Simulation summary

* TiVTc4 (P4/mmm, No. 123), spin-orbit: if heavy: DFT (r2SCAN) α²F-weighted log-average phonon energy from r2SCAN, including any correction for SOC 21.9 meV, clean-limit London penetration depth (r2SCAN, with any spin-orbit correction) 47 nm, clean-limit coherence length (r2SCAN, with any SOC correction) 220 nm, spread of the SC gap Δ(k) over the FS (r2SCAN, incl. any SOC correction) 43 %, λ × mean-squared phonon energy from r2SCAN (SOC correction included, if any) 287 meV²